First-principles data

We ran PBEsol on Pb2ZrTiO6 (space group P4mm) (remark: doubtful: it includes the strain energy of another functional's geometry) and found that its ΔE_f is -2.44 eV atom⁻¹. We ran r2SCAN on HgBeS2 (space group R3m) and found that its ΔE_f is -0.56 eV atom⁻¹.